At the GGA-PBEsol level, In6GaAlN8 (P3m1) shows an electron effective mass m* of 0.05 m_0. According to GGA-PBE, NaLiSb2Se4 (Pmm2) (+2% uniaxial strain along [001], other dimensions held) has an electron effective mass m* of 0.06 m_0. According to optB88-vdW, WMoSSe3 (Cm) (remark: doubtful) has an electron effective mass m* of 0.54 m_0. According to PBE+D3(BJ), tetragonal Sn5ZnO6 (P4mm) has an electron effective mass m* of 0.36 m_0. According to GGA-PBE, tetragonal Ba2ZrSnO6 (P4/mmm) has an electron effective mass m* of 0.39 m_0. According to GGA-PBE, Y3Si6N11 (P4bm) (at 4.5 GPa) has an electron effective mass m* of 2.02 m_0. At the GGA-PBEsol level, tetragonal SrAl2HfO6 (P4/mmm) (at a pressure of 3 GPa) shows an electron effective mass m* of 0.56 m_0. According to r²SCAN, trigonal MgZn2Se3 (P3m1) has an electron effective mass m* of 0.15 m_0. According to GGA-PBE, tetragonal PbSiO4 (I-4) has an electron effective mass m* of 0.78 m_0. At the MS2 level, Ba2SnTiO6 (P4/mmm) (at 4 GPa) (remark: doubtful) shows an electron effective mass m* of 0.70 m_0. At the r2SCAN+D3(BJ) level, monoclinic HfZrSn2S8 (Pm) ((001) biaxial strain, ε = +1%) shows an electron effective mass m* of 0.81 m_0. According to GGA-PBEsol, orthorhombic CsRbPt3S4 (Cmcm) has an electron effective mass m* of 1.00 m_0. According to LAK, rhombohedral Sn2ZrTiO6 (R3m) (remark: doubtful) has an electron effective mass m* of 1.47 m_0. At the rSCAN level, tetragonal Pb2HfTiO6 (P4/mmm) (remark: doubtful) shows an electron effective mass m* of 0.82 m_0. According to GGA-PBEsol, tetragonal Sr2ScTaO6 (P4/mmm) has an electron effective mass m* of 0.42 m_0. At the GGA-PBE level, orthorhombic KScSn2O6 (Amm2) (at a pressure of 10 GPa) shows an electron effective mass m* of 0.25 m_0.